Computed values

DFT-LDA run on orthorhombic Cu2TeS2Se2 (Fmm2), 2D sheet, 1-layer (remark: doubtful) finished: IP = 5.45 eV
GGA-PBE run on SnGe4 (C2/m), (100) surface, 6.1 Å film, hydrogen-capped finished: IP = 4.78 eV
r2SCAN+rVV10 run on monoclinic ordered Sn0.5Ge0.5S2 (P2/m), 2D sheet, 3 monolayers finished: IP = 6.75 eV
PBE+D3(BJ) run on orthorhombic magnesium germanium arsenide (MgGeAs2) (Pna2_1), (010) slab, 12.6-Å-thick slab finished: IP = 5.16 eV
r²SCAN run on Si (Ia-3), (110) surface, 4.7 Å film, hydrogen-capped finished: IP = 5.23 eV
BLYP run on Na5Cl3Br2 (C2/m), (100) surface, 18.2 Å film finished: IP = 5.93 eV
PBE+D3(BJ) run on B6C3SeS2, Te substituting for S in a sheet, 1 in 6 (remark: doubtful) finished: IP = 4.45 eV
vdW-DF-C09 run on tetragonal MgSn3O4 (I4mm), 2D sheet, 2 monolayers (remark: doubtful) finished: IP = 5.03 eV
HSE06@PBE run on SiH (P-3m1), sheet, 2 layers finished: IP = 5.52 eV
optB86b-vdW run on monoclinic HfZr2S6 (C2/m), 2D sheet, 1-layer finished: IP = 6.50 eV
PBEsol+D3(BJ) run on tetragonal In2GaP3 (100) surface (I-4m2), 8.1-Å-thick slab finished: IP = 5.08 eV
GGA-PBE run on tetragonal SrCdGeTe4 (100) surface (P-42m), 4.2-Å-thick slab finished: IP = 5.26 eV
r²SCAN run on KO3Cl, (010)-oriented film, thickness ≈ 11 Å finished: IP = 7.08 eV
HSE06@PBE run on monoclinic ordered Cd0.75Zn0.25S0.5Se0.5 (010) surface (Cm), 10.4-Å-thick slab finished: IP = 6.42 eV
HSE06@PBE run on orthorhombic ordered Ge0.5Sn0.5O2 (010) surface (Cmmm), 9.8-Å-thick slab finished: IP = 8.49 eV
HSE run on rhombohedral GeBi2Te4 (R3m), 2D sheet, 1-layer (remark: doubtful: the step to a band edge, which was taken from another method's bands, may not hold here) finished: IP = 5.49 eV